hexagonal Bi3 Cu1 Ti5 (P63/mcm) / r2SCAN+rVV10 / V/N: 18.5 A^3/atom
tetragonal SnO2 (100)/hexagonal BeO (11-20) interface / r2SCAN+rVV10 / work of separation: 0.849 J m-2 / shortest nearest-neighbour distance across the interface: 1.69 angstrom / interfacial dipole shift: 0.364 eV